DFT results

Within DD-RSH-CAM, Mg6TiO8 (No. 225) is found to have a strong-absorption onset (α = 10 μm⁻¹) of 7.970 eV, an optical reflectivity at a wavelength of 589 nm of 6.202 %, a 589 nm refractive index of 1.663, an optical extinction coefficient at a wavelength of 589 nm of 0.000, a 193 nm refractive index of 1.832 and an optical extinction coefficient at a wavelength of 193 nm of 0.000.
CuNbO3 (No. 14) (+1% equibiaxial strain in (001)) was studied in evGW@r2SCAN, where its strong-absorption onset (α = 10 μm⁻¹) equals 2.032 eV, its optical reflectivity at a wavelength of 589 nm equals 30.78 %, its 589 nm refractive index equals 3.403, its optical extinction coefficient at a wavelength of 589 nm equals 0.528, its 193 nm refractive index equals 2.483 and its optical extinction coefficient at a wavelength of 193 nm equals 1.330.